Calculated properties

hydroxylated monoclinic HfO₂(1̄11) surface (2.3 terminal OH/nm², 2.3 bridging OH/nm²), intact adsorbed SiH3(NMe2), coverage 0.76 per nm² by r²SCAN on r²SCAN+rVV10 geometries → vacuum level with the adsorbate relative to that of the adsorbate-free surface -0.19 eV
F-terminated amorphous SiO₂ (4.1 F nm⁻²), intact adsorbed (3-aminopropyl)triethoxysilane, coverage 0.69 per nm² by r²SCAN on r²SCAN+rVV10 geometries (remark: one small patch, and a learned potential made the glass; the surface is metastable, as it has a lower form) → vacuum level with the adsorbate relative to that of the adsorbate-free surface -0.98 eV